Calculated properties

According to DFT (LDA), a ScIr2Ga4(0001) slab in R-3m (thickness t = 13.8 Å) has an E_vac − E_F of 4.4 eV.
According to DFT-PBEsol, a neutral Sb vacancy in a sheet of MgSb2F8 (33-atom cell) has a CBM depth below vacuum of 7.3 eV.